First-principles data

We ran DFT (PBEsol) on La2PtAu in Amm2, #38 and found that its calculated E_gap is 0.0 eV.
When AlB2-type TiB2 in P6/mmm (-1.5% uniaxial strain along [11-20]) is calculated with hybrid DFT (HSE06), the calculated E_gap is 0.0 eV. When unstrained TiB2 (P6/mmm) is measured, the band gap is 0 eV (a metal, no gap).
We ran hybrid DFT (HSE06) on chalcopyrite cadmium germanium phosphide in I-42d, #122 and found that its calculated E_gap is 1.7 eV. Measurements on CdGeP2 (I-42d) find a band gap of 1.8 eV (chalcopyrite, 298 K).
We ran hybrid DFT (HSE06) on Ga3AlAs2N2 in Cmm2, #35 and found that its calculated E_gap is 0.0 eV.
We ran hybrid DFT (HSE06) on ordered BaIn0.5Al1.5 in Cm, #8 and found that its calculated E_gap is 0.0 eV.
We ran HISS+SOC on radium telluride in Fm-3m, #225 and found that its calculated E_gap is 2.4 eV.
We ran HSE06+D3 on NaAlP2SeS5 in P1 and found that its calculated E_gap is 3.5 eV.
We ran optPBE-vdW on ordered Sr0.5Ca0.5Cu in Fm-3m, #225 and found that its calculated E_gap is 0.0 eV.